Li2NiSi [F-43m]
functional: r²SCAN
mass per unit volume: 3.67 g/cm3
E_compound − E_competing phases: 44 meV/atom
atomisation energy per atom: 3.46 eV atom⁻¹
DOS at E_F: 0.40 per eV per atom

hexagonal Lu3Ni2Ga4 [#174]
functional: r²SCAN
magnetization M: 0.00 Bohr magnetons per atom